Simulation summary

an isolated pair of neutral Xe and Pb atoms, lowest electronic state found, relative to the separate atoms / scalar-relativistic CCSD(T) (remark: not checked against measurements) / interatomic potential at 0.45 Å 6581.6 eV / interatomic potential at 0.5 Å 4800.2 eV / interatomic potential at 0.6 Å 2705.5 eV / interatomic potential at 0.7 Å 1585.8 eV / interatomic potential at 0.8 Å 979.1 eV / interatomic potential at 0.9 Å 621.0 eV
dissociative attachment process e + BH(OH2) → H⁻ + B(OH2) in the gas phase / B2GP-PLYP-D3(BJ)//ωB97X-D3(BJ) (remark: not checked against measurements; a structure keeps a stray imaginary mode; the neutral has a lower form) / thermodynamic energy threshold E_thr at 0 K 3.02 eV
Ga dangling bond (backed by three N) with added H near the interface of Al2O3 on Al0.25Ga0.75N(0001), depth 0.8 Å in the Al0.25Ga0.75N, Ga-polar (0001) face against Al2O3, interface 1 / hybrid DFT (HSE06) (remark: one site in one model; a metastable level; a lower structure may be missing; the passivant doesn't stay bonded at the defect; the defect moves or rebonds away from this site; this method missed its lab check) / (+2/+1) charge transition level above the VBM of Al0.25Ga0.75N 2.28 eV / (+1/0) charge transition level above the VBM of Al0.25Ga0.75N 0.75 eV
TaSi2 in P6222, antisite disorder, long-range order parameter 0.90, where 1 is ordered and 0 random / r2SCAN on PBEsol geometries / approximate Ta share of the projected DOS at the Fermi level 81 % / approximate Si share of the projected DOS at the Fermi level 19 %
the reaction RhCl(CO)2* + Si* → Rh(CO)2* + SiCl* on Rh(111) precovered with 9.9 Si per nm², 1.01 nm² cell / harmonic transition-state theory on RPBE//rev-vdW-DF2 (remark: a pose with a barely broken bond is lower; an adsorbed state may be short-lived; it may split as it lands; the surface itself rearranges; the path may rise further; only an estimate, as no saddle converged; may be too fast, as any rise to the separated fragments isn't counted) / log10(k_f/s⁻¹) at 200 °C, per site at unit coverages 13.0 / log10(k_f/s⁻¹) at 300 °C, per site at unit coverages 13.1 / log10(k_f/s⁻¹) at 400 °C, per site at unit coverages 13.1
hydroxylated β-Ga2O3(010) slab carrying 5.8 bridging and 5.8 terminal OH groups per square nanometer, band of the bend of OH bonded to two Ga (mixed with the bend of OH bonded to Ga; the 4th highest in wavenumber of 6 such; 2 modes per cell), cell area 1.4 nm² / r2SCAN+rVV10 (remark: such values missed their lab check in r2SCAN+rVV10; noisy force constants) / harmonic freq. (intensity-weighted avg.) 1034 cm^-1 / harmonic wavenumber after deuteration (H → D) 760 cm^-1
Hf (single atom) / free-standing pristine 1L 1H-MoS2 / RPBE on r2SCAN+rVV10 geometries (remark: not checked against measurements; a trap on the path costs more to leave; assumes that the spin changes freely) / E_b for penetration through the sheet, from the landing site 2.75 eV
a-InGaZnO4 (low density, 5.53 g/cc), O atom (neighbours Ga at 1.85 Å (which has 4 O), Zn at 1.87 Å (3 O), Ga at 2.13 Å (5 O), In at 2.28 Å (6 O)), non-defective cell, melt-quench realization 3, spectrum broadened by 1 eV, photon energies calibrated using the experimental ZnO peak / r2SCAN with half a core hole (remark: not checked against measurements; a learned potential made the glass) / oxygen K-edge photoabsorption cross section at peak 1 of 2 1.08 Mb / O K-edge absorption cross section at the 2nd of 2 peaks 1.14 Mb
amorphous TiO2 surface bearing 4.1 OH groups per nm², butylphosphonic acid adsorbed, 1.46 nm² surface unit cell, gas-phase pressure of 10 Pa / transition-state theory on ωB97M-V//r2SCAN+rVV10 (remark: not checked against measurements; one patch of a glass that a learned potential made) / log10 θ_eq of the intact molecule at 250 °C, neglecting reactions 0.0
the reaction Mo(OH)Cl4* → MoCl4* + OH* on Mo/N-terminated β-Mo2N(001) / r2SCAN+rVV10//rev-vdW-DF2 (remark: the same calculation in rev-vdW-DF2 missed its lab check; may include the slab's own magnetism) / activation energy from the adsorbed reactant 0.97 eV
gas-phase dissociative ionization e⁻ + SnMe2(iPr) → SnMe(iPr)⁺ + CH3 + 2 e⁻ / B2GP-PLYP-D3(BJ)//ωB97X-D3(BJ) (remark: not checked against measurements) / thermodynamic energy threshold E_thr at 0 K 8.92 eV
initially bare Cu(100), after adsorbing 7.9 I per nm², removal of one surface atom as CuI2(g), 1.01 nm² cell / RPBE//r2SCAN+rVV10 (remark: not checked against measurements; a rebuilt layer, which a real surface needn't reach; an upper bound) / lowest removal energy found among the sites, with any ligands supplied by the surface 0.60 eV